Calculated properties

- atomistic model 2 of SiO₂ on the (001) surface of silicon, Si atom (bonded to 1 F at 1.60 Å, 1 O at 1.64 Å and 2 Si at 2.35 to 2.37 Å; bonded to the added F; 2.7 Å into the Si from the interface) at a regular Si-Si bond with added 2 F (charge 0; 1.1 Å into the Si from the interface) in a stack: r²SCAN ΔSCF on HSE06 geometries (remark: atoms' shifts narrowly missed their lab check; one small model of the interface; the frozen core made Si's shifts 12% too large in test molecules) Si 2p binding energy minus its mean over interior atoms of the silicon without the defect 2.03 eV
- c-Si, Y_{Si}, charge +1, atom: Si with 3 Si at 2.35 to 2.36 Å and 1 Y at 2.86 Å, 2.9 Å from the defect: HSE06 ΔSCF on r²SCAN geometries (remark: such values missed their lab check; one k-point can split like atoms by about 0.3 eV; the frozen core may make Si's shifts 10 to 20% too large) Si 2p core-level binding energy shift from the defect-free crystal -0.52 eV
- SiO2 on the polar faces of 4H-SiC, Si atom (bonded to 4 C at 1.79 to 1.92 Å; 1.8 Å from the defect's centre; 1.4 Å into the 4H-SiC from the interface at the C face (000-1) of 4H-SiC) at a C dangling bond (backed by three Si) (charge -1; 0.8 Å into the 4H-SiC from the interface at the C face (000-1) of 4H-SiC) in a stack: PBEsol ΔSCF on HSE06 geometries (remark: atoms' shifts narrowly missed their lab check; one small model of the interface; the frozen core made Si's shifts 12% too large in test molecules) Si 2p core-level shift (CLS) referenced to the average binding energy inside the 4H-SiC with the defect absent -0.93 eV, Si 2p ΔBE (initial-state part, ref. mean BE inside 4H-SiC without the defect) -1.02 eV, Si 2p binding energy shift due to final-state effects, relative to the average inside the 4H-SiC with the defect absent 0.09 eV